Simulation summary

harmonic transition-state theory on RPBE//rev-vdW-DF2 run on surface reaction CH₂C(O)CHC(C)O* + O* ⟶ CH₂C(O)CC(C)O* + OH* on the Mo(321) slab finished: log10 of the forward rate constant in s⁻¹ at 200 °C, per site at unit coverages = -4.2, log10 of the forward rate constant in s⁻¹ at 300 °C, per site at unit coverages = -1.1, log10 of the forward rate constant in s⁻¹ at 400 °C, per site at unit coverages = 1.0, log10 of the reverse rate constant in s⁻¹ at 300 °C, per site at unit coverages = 5.1
harmonic transition-state theory on r²SCAN+rVV10//rev-vdW-DF2 run on loss of one N atom from adsorbed NH₂N to the Ru(10-11) surface, leaving NH₂* and N* (remark: the same calculation in rev-vdW-DF2 missed its lab check on barriers) finished: lg(k_fwd/s⁻¹) at 200 °C = 6.7, lg(k_fwd/s⁻¹) at 300 °C = 7.7, lg(k_fwd/s⁻¹) at 400 °C = 8.3, log10 of the reverse rate constant in s⁻¹ at 300 °C, per site at unit coverages = -8.7